Calculated properties

Within rev-vdW-DF2, the CH3NHCH2 adsorbate on Ru(10-11) (remark: this method missed its lab check) is found to have a formation energy taking CH4(g), NH3(g) and H2(g) as reference states of 0.58 eV. interstitial O in amorphous InGaZnO4 (at a site where it rests at charge 0 as a peroxide ion, with O bonded to In at 2.22 Å, and O bonded to Ga at 1.92 Å, Ga at 2.08 Å, In at 2.39 Å, Fermi level at the conduction band minimum, against ½O2) was studied in HISS (remark: a learned potential made the glass; not checked against measurements, and a related check on crystals missed; a single hole may be bound too weakly; one site in one model; includes a lasting rearrangement of the glass), where its defect formation energy, q = -1 equals -0.23 eV. the CH3NH adsorbate on Mo(111) was studied in r2SCAN+rVV10//rev-vdW-DF2 (remark: the same calculation in rev-vdW-DF2 missed its lab check), where its formation energy taking CH4(g), NH3(g) and H2(g) as reference states equals -0.35 eV.